According to PBEsol on rescaled r²SCAN geometries, a substrate-free layer, 1.18 nm thick, parallel to the (111) plane of Mo (Im-3m) (slab of 13 atomic layers, ordered N adlayer (5.8 atoms/nm²) on the top surface) (remark: not checked against measurements) has an energy of adsorption per nitrogen atom from 1/2 N2, negative when bound, neglecting zero-point vibrations of -1.78 eV. At the r²SCAN on rescaled PBEsol geometries level, a substrate-free layer, 1.13 nm thick, parallel to the (111) plane of Pt (Fm-3m) (slab of 5 atomic layers, ordered N adlayer (7.5 atoms/nm²) on the top surface) (remark: not checked against measurements) shows an energy of adsorption per nitrogen atom from 1/2 N2, negative when bound, neglecting zero-point vibrations of 0.70 eV.